Relaxed structures from a DFT study of Ga on Mg's site next to Li on Mg's site in MgO (Fm-3m)

They can include metastable forms, forms that only their symmetry keeps from distorting, and reference structures, such as a clean host or a free molecule. Many lattices were held, and may come from another functional. Learned potentials proposed many of the starting structures, and made any amorphous part.

A supercell with the defect (1 Ga, 1 Li, 78 Mg and 80 O atoms, charge +1, net moment 1 μB), relaxed in HSE06:
160
Lattice="4.2038 8.4076 -8.4076 8.4076 8.4076 4.2038 8.4076 -8.4076 4.2038" pbc="T T T"
Mg 4.218 6.328 -6.306
O 6.297 6.306 -6.319
Mg 6.284 8.41 -6.323
O 8.418 2.097 -4.206
Mg 10.536 2.096 -4.203
Mg 4.206 4.206 -4.205
O 6.307 4.205 -4.206
Mg 8.412 4.201 -4.209
O 10.508 4.207 -4.206
Mg 12.612 4.213 -4.201
O 4.196 6.3 -4.204
Mg 6.305 6.307 -4.212
O 8.406 6.304 -4.213
Mg 10.509 6.305 -4.211
O 12.611 6.309 -4.2
O 6.309 8.408 -4.205
Mg 8.403 8.405 -4.223
O 10.51 8.406 -4.209
O 8.416 10.519 -4.211
Mg 10.508 10.488 -4.21
O 12.601 10.513 -4.203
O 10.506 12.683 -4.206
O 12.531 14.676 -4.212
Li 12.641 0.028 -4.007
Mg 6.308 0.002 -2.1
O 8.414 -0.005 -2.106
Mg 10.532 0.015 -2.101
O 12.606 -0.004 -2.051
O 2.095 2.097 -2.105
Mg 4.208 2.107 -2.099
O 6.31 2.105 -2.104
Mg 8.411 2.101 -2.104
O 10.51 2.096 -2.112
Mg 12.613 2.081 -2.115
O 14.711 2.102 -2.106
O 4.206 4.206 -2.101
Mg 6.307 4.204 -2.105
O 8.409 4.21 -2.097
Mg 10.513 4.202 -2.105
O 12.609 4.204 -2.1
Mg 14.707 4.197 -2.109
O 6.311 6.311 -2.101
Mg 8.409 6.297 -2.128
O 10.502 6.31 -2.098
Mg 12.607 6.304 -2.102
O 14.717 6.306 -2.092
O 8.409 8.409 -2.132
Mg 10.519 8.405 -2.122
O 12.606 8.408 -2.097
Mg 14.709 8.41 -2.103
O 16.811 8.403 -2.102
Mg 8.406 10.521 -2.122
O 10.505 10.513 -2.11
Mg 12.613 10.509 -2.099
O 14.711 10.51 -2.102
Mg 16.81 10.517 -2.101
Mg 10.513 12.601 -2.092
O 12.605 12.614 -2.103
Mg 14.713 12.614 -2.104
Mg 8.414 8.417 -0.127
O 10.507 -4.197 -0.006
Mg 6.308 -2.102 0
O 8.42 -2.101 -0.01
Mg 10.514 -2.098 0.022
O 2.123 -0.007 -0.016
Mg 4.213 0.001 0.002
O 6.311 0 -0.002
Mg 8.412 0.002 -0.002
O 10.507 -0.009 0
Mg 12.612 0.003 0.001
Mg 2.076 2.077 -0.003
O 4.208 2.104 -0.003
Mg 6.308 2.1 -0.004
O 8.41 2.102 -0.002
Mg 10.514 2.1 0
O 12.611 2.108 0.006
Mg 14.708 2.1 -0.008
Mg 4.198 4.197 -0.001
O 6.312 4.218 0.008
Mg 8.411 4.193 -0.001
O 10.503 4.208 0.002
Mg 12.608 4.199 -0.003
O 14.72 4.212 -0.001
Mg 16.805 4.196 -0.005
Mg 6.306 6.306 -0.015
O 8.399 6.338 0.028
Mg 10.511 6.305 0.004
O 12.603 6.308 0.003
Mg 14.691 6.303 0
O 16.889 6.301 -0.003
Ga 18.949 6.337 0.002
O 18.882 8.327 -0.01
O 10.485 8.408 0.012
Mg 12.615 8.409 0.001
O 14.719 8.399 -0.001
Mg 16.796 8.421 0.006
Mg 10.512 10.512 0.006
O 12.608 10.507 0
Mg 14.713 10.514 0
O 18.918 6.305 2.028
Mg 6.302 -4.197 2.104
O 8.409 -4.193 2.095
Mg 10.514 -4.2 2.108
Mg 4.202 -2.1 2.095
O 6.308 -2.101 2.097
Mg 8.408 -2.098 2.103
O 10.514 -2.1 2.108
Mg 12.614 -2.103 2.103
O 4.203 0.001 2.097
Mg 6.307 -0.003 2.097
O 8.409 0 2.101
Mg 10.51 0.001 2.104
O 12.619 -0.001 2.11
Mg 14.706 0.002 2.078
Mg 4.197 2.098 2.092
O 6.306 2.108 2.108
Mg 8.411 2.096 2.098
O 10.51 2.101 2.105
Mg 12.613 2.104 2.103
O 14.72 2.098 2.104
O 4.209 4.21 2.103
Mg 6.301 4.185 2.09
O 8.403 4.198 2.101
Mg 10.516 4.197 2.104
O 12.612 4.206 2.103
Mg 14.712 4.202 2.103
O 16.822 4.205 2.099
Mg 8.423 6.261 2.122
O 10.495 6.312 2.11
Mg 12.615 6.301 2.106
O 14.723 6.304 2.091
Mg 16.806 6.309 2.112
O 8.405 8.405 2.094
Mg 10.555 8.411 2.126
O 12.622 8.406 2.095
O 6.313 6.313 2.171
O 8.4 -6.286 4.187
O 10.511 -4.2 4.204
Mg 10.507 -2.102 4.204
O 12.626 -2.097 4.214
Mg 8.409 -0.003 4.2
O 10.508 0 4.207
Mg 12.603 0.003 4.204
O 14.744 -0.007 4.23
Mg 10.511 2.101 4.205
O 12.617 2.099 4.207
Mg 14.714 2.107 4.208
O 16.816 2.081 4.214
Mg 8.42 4.183 4.21
O 10.503 4.212 4.202
Mg 12.61 4.208 4.204
O 14.72 4.2 4.204
Mg 16.816 4.21 4.204
Mg 10.503 6.332 4.204
O 12.617 6.304 4.198
Mg 12.594 -2.106 6.296
Mg 14.67 0.016 6.324
O 14.721 2.089 6.313
Mg 16.818 2.149 6.328
O 12.612 4.203 6.302
